First-principles data

| crystal | symmetry | system | theory | mean density of states in a window of roughly ±0.4 eV centred on EF [states/eV per atom] |
|---|---|---|---|---|
| Ca₂Pt₆Si₃ | P31m | neutral Ca vacancy (VCa), simulation box of 33 atoms | r2SCAN | 0.379 |